With DFT (r2SCAN), we obtain for a Ga atom (bonded to 5 O; 2.37 Å from the defect) at interstitial H (charge -1; as a hydroxyl; nearest metals Ga at 2.4 Å, Zn at 2.5 Å, Ga at 3.1 Å, Ga at 3.6 Å and Zn at 3.6 Å) in low-density amorphous InGaZnO4 (5.24 g/cm³) (remark: such values missed their lab check; a learned potential made the glass; it may ionize in a larger cell; metals trap two of the electrons, and in HSE06 such forms are almost never as stable as charge +1; includes a lasting rearrangement of the glass; the sign means little, as η is near 1) a NQCC C_Q for Ga-71 of 10.5 MHz and a quadrupole asymmetry parameter η of 0.90.